Calculated properties

single gas-phase pair of neutral Sr and Pd atoms, lowest electronic state found, head-on collision, by centre-of-mass energy
functional: scalar-relativistic r2SCAN
remark: not checked against measurements
distance of closest approach (at 1000 eV): 0.671 Å
distance of closest approach (at 3000 eV): 0.4747 Å

N2 adsorbed on α-quartz SiO2(0001) with 9.7 geminal silanols per nm², coverage 0.70 per nm², intact
functional: r2SCAN+rVV10
net Bader charge on the adsorbate: 0.00 e
vacuum level shift on adsorption: -0.01 eV

diamond-cubic Ge [Fd-3m], N on Ge's site next to P on Ge's site, at the measured lattice, charge 0, C3v symmetry, atom: the defect's N, with 3 Ge as neighbours
functional: r2SCAN meta-GGA
on-site force constant (stiffest axis, with all other atoms held): 15.9 eV/Å²
on-site force constant (middle axis, with all other atoms held): 15.8 eV/Å²
on-site force constant (softest axis, with all other atoms held): 2.78 eV/Å²

amorphous InGaZnO4 generated with a cooling rate of 270 K/ps, Zn atom (neighbours O at 1.95, 2.01, 2.04 and 2.47 Å; H at 1.70 Å; nearest metal Zn at 3.01 Å; 1.7 Å from the defect) at an O vacancy holding one H (charge +1; as H on metal; the missing O was bonded to 2 In and 2 Zn; nearest metals Zn at 1.7 Å, Zn at 2.0 Å, In at 2.1 Å, In at 3.0 Å and In at 3.5 Å)
functional: HSE06 ΔSCF on r2SCAN geometries
remark: not checked against measurements; a learned potential made the glass; without the cell's charged background, about 0.2 eV higher per unit of positive charge
core-level Zn 2p binding-energy shift (relative to its element's mean in the defect-free film): 0.55 eV

amorphous indium gallium zinc oxide with an atomic ratio of In:Ga:Zn = 2:1:2, O atom (bonded to 1 In, 1 Ga and 1 Zn; 2.72 Å from the defect) at an O vacancy holding two H (charge +2; as one H on metal and a hydroxyl; the missing O was bonded to 2 In, 1 Ga and 1 Zn; nearest metals Zn at 1.9 Å, In at 2.2 Å, Ga at 2.4 Å, In at 2.6 Å and Zn at 3.2 Å)
functional: r2SCAN meta-GGA
remark: such values missed their lab check; a learned potential made the glass
quadrupole coupling C_Q of ¹⁷O: 4.41 MHz
field-gradient asymmetry η: 0.29

bare Ag(111), ordered monolayer of the thiol C10H5F17S (R-SH → RS* + ½ H2, R = 1H,1H,2H,2H-perfluorodecyl), 2.78 molecules per nm², 1 per cell
functional: BEEF-vdW on rev-vdW-DF2 geometries
remark: not checked against measurements; without the metal adatoms that real thiolates bind
reaction energy per molecule (from the uncoated surface and the gas, negative if favourable): -1.16 eV

IrCl(CO)3* + Al* → Ir(CO)3* + AlCl* on Ir(111)
functional: RPBE//rev-vdW-DF2
remark: this method puts whole depositions too far uphill
reaction energy (each species adsorbed separately): -1.85 eV

amorphous indium gallium zinc oxide with an atomic ratio of In:Ga:Zn = 5:1:6, Zn atom (neighbours O at 1.92, 1.98 and 1.99 Å; H at 1.71 Å; nearest metal Zn at 3.01 Å; 1.71 Å from the defect) at an O vacancy holding two H (charge +1; as two H on metals; the missing O was bonded to 4 Zn; nearest metals Zn at 1.8 Å, Zn at 1.9 Å, Zn at 1.9 Å, Zn at 2.1 Å and Ga at 3.5 Å)
functional: HSE06 on r2SCAN geometries
remark: a learned potential made the glass; the structure isn't a minimum in HSE06; this form is never the stable one in HSE06
net s spin on the atom (in its PAW sphere): 0.004 electrons
net p spin on the atom (in its PAW sphere): 0.014 electrons
net d spin on the atom (in its PAW sphere): 0.017 electrons